Computed values

reaction AlH2* + CuI* → AlH2I* + Cu* on Cu(111); optB88-vdW//rev-vdW-DF2 (remark: the same calculation in rev-vdW-DF2 missed its lab check); ΔE‡ from the separately adsorbed reactants 0.08 eV
gaseous IrCl3(NH2), name: amidotrichloroiridium; binary-encounter-Bethe (BEB) theory on G0W0 levels//ωB97X-D3(BJ) (remark: not checked against measurements); electron collisional ionisation rate coefficient in a Maxwellian plasma with kT_e = 2 eV 4.9e-16 m³/s; electron collisional ionisation rate coefficient in a Maxwellian plasma with kT_e = 3 eV 4.2e-15 m³/s; electron collisional ionisation rate coefficient in a Maxwellian plasma with kT_e = 5 eV 2.8e-14 m³/s; electron collisional ionisation rate coefficient in a Maxwellian plasma with kT_e = 10 eV 1.4e-13 m³/s
CHCCCC on Al/Ru-terminated RuAl(110); r2SCAN+rVV10//rev-vdW-DF2 (remark: the same calculation in rev-vdW-DF2 missed its lab check; the slab's lower magnetic state isn't used); E<sub>form</sub> using CH<sub>4</sub> gas and H<sub>2</sub> gas as references 7.71 eV
atomic N adsorbed on hydroxylated monoclinic ZrO2(-111), with 2.3 terminal OH, 2.3 bridging OH and 2.3 H2O per nm², 0.75/nm² coverage; ωB97M-V//r2SCAN+rVV10 (remark: not checked against measurements; at best metastable, as a reacted form is lower in r2SCAN+rVV10; a bond of the surface opens); ΔE<sub>ads</sub> (negative means binding) -1.34 eV; adsorption energy referenced to half a gas-phase N<sub>2</sub> molecule 3.67 eV